| formula | method | remark | zero-frequency dielectric constant |
|---|---|---|---|
| amorphous Al57Mg33Si10 oxide | DFT-r2SCAN | a learned potential made the glass | 8.73 |
| amorphous Al71Hf16Zr7Y6 oxide | DFT-r2SCAN | a learned potential made the glass | 13.1 |
| amorphous Al0.79Zr0.21O1.605 | DFT-r2SCAN | a learned potential made the glass | 12.6 |
| amorphous As0.5Se0.5 | DFT-r2SCAN | a learned potential made the glass | 12.0 |
| amorphous La0.52Hf0.33Nb0.15O1.815 | DFT-r2SCAN | a learned potential made the glass | 22.1 |
| amorphous Hf0.6Ta0.24Nb0.16O2.2 | DFT-r2SCAN | a learned potential made the glass | 20.6 |
| amorphous Al0.51Lu0.41Hf0.08O1.54 | DFT-r2SCAN | a learned potential made the glass | 11.7 |
| amorphous In0.58Ga0.24Mg0.18O1.41 | DFT-r2SCAN | a learned potential made the glass | 14.4 |
| amorphous Ge38Se37Si25 | DFT-r2SCAN | a learned potential made the glass | 13.8 |
| amorphous Al0.76Lu0.16Zr0.08OxNy (N/(N+O) = 0.5) | DFT-r2SCAN | a learned potential made the glass | 12.7 |
| amorphous Ti0.61Nb0.16Ta0.05Te0.18O2.105 | DFT-r2SCAN | a learned potential made the glass | 25.4 |
| amorphous Hf71Ti24Si5 oxide | DFT-r2SCAN | a learned potential made the glass | 19.4 |
| amorphous Si0.75Zr0.1Al0.09B0.06O1.925 | DFT-r2SCAN | a learned potential made the glass | 4.64 |
| amorphous Si56B44 oxynitride with 39% N | DFT-r2SCAN | a learned potential made the glass | 4.64 |
| amorphous Al0.75Si0.25OxNy (N/(N+O) = 0.42) | DFT-r2SCAN | a learned potential made the glass | 8.36 |
| amorphous B0.64Si0.36OxNy (N/(N+O) = 0.47) | DFT-r2SCAN | a learned potential made the glass | 4.53 |